compound, functional, remark, metal gate effective work function [eV]
"crystalline V₃W/ZrO₂ interface, with 7 O/nm² at the interface", r²SCAN, a learned potential made the glass; this method failed its lab check, 4.090
"crystalline MoAlN₂/ZrO₂ interface, with 4.5 O/nm² at the interface", r²SCAN, a learned potential made the glass; this method failed its lab check, 4.721